{"compound": "ZrPt3TeSe7", "space_group": "P3m1, No. 156", "method": "HSE06+D3(BJ)", "calculated energy gap [eV]": 0.00}
{"compound": "Co5TiAs", "space_group": "P4/mmm, No. 123", "method": "optPBE-vdW", "remark": "doubtful: it includes the strain energy of another functional's geometry", "formation enthalpy [eV/atom]": -0.13}
{"compound": "InCuSTe", "space_group": "R3m, No. 160", "method": "PET-OMat-S (machine-learned potential)", "incompressibility [GPa]": 49}
{"compound": "BaGe (barium monogermanide)", "space_group": "P-1, No. 2", "method": "r²SCAN", "crystal density [g/cm3]": 5.585, "average distance from each atom to its closest neighbor [angstrom]": 2.992, "a-axis lattice constant [angstrom]": 6.109, "b lattice parameter [angstrom]": 6.776, "length of lattice vector c [angstrom]": 6.787, "avg. NN distance at the Ge site (2 neighbors) [angstrom]": 2.639}
{"compound": "ZrIr2Au", "space_group": "P4/mmm", "system": "+2% uniaxial strain along [001]", "method": "GGA-PBEsol", "density of states N(E) averaged over approximately EF ± 0.2 eV [states/eV per atom]": 0.769, "mean Fermi speed [10⁵ m/s]": 3.344, "strain energy per atom [meV per atom]": 4.537, "longitudinal stress in uniaxial tension (+) or compression (−) [GPa]": 4.609}
{"compound": "Ga5IrTi", "space_group": "P4/mmm, No. 123", "method": "GGA-PBEsol", "calculated energy gap [eV]": 0.00}
{"compound": "Mn2VTiS8", "space_group": "P-1, No. 2", "system": "P-1 configuration, 33% heteroatomic pairs", "method": "r2SCAN+rVV10", "formation enthalpy [eV/atom]": -1.10}
{"compound": "LaLi2SbTe3S", "space_group": "Pm, No. 6", "method": "r²SCAN", "mh* (harmonic average over directions) [m0]": 0.326}